According to PET-MAD, anharmonic (SCPH), static frequency at 300 K, on a structure that the potential relaxed and DFT didn't, SrPdH3 (space group Pm-3m) (temperature: 300) has a static frequency of the lowest optical mode at Γ at 300 K by SCPH in a learned potential of 122 cm⁻¹.
At the PET-OMAD, anharmonic (SCPH), static frequency at 300 K, on a structure that the potential relaxed and DFT didn't level, ordered Ga$_{0.5}$Al$_{1.5}$O$_{3}$ (space group R3) (temperature: 300) shows a static frequency of the lowest optical mode at Γ at 300 K by SCPH in a learned potential of 209 cm⁻¹.
At the PET-OMat, anharmonic (SCPH), static frequency at 300 K, on a structure that the potential relaxed and DFT didn't level, Sr$_{3}$ThN$_{3}$H (space group Pm$\bar{3}$m) (temperature: 300) shows a static frequency of the lowest optical mode at Γ at 300 K by SCPH in a learned potential of -80 cm⁻¹.
According to PET-MAD, anharmonic (SCPH), static frequency at 300 K, on a structure that the potential relaxed and DFT didn't, LaZnSbO (space group P4/nmm) (temperature: 300) has a static frequency of the lowest optical mode at Γ at 300 K by SCPH in a learned potential of 54 cm⁻¹.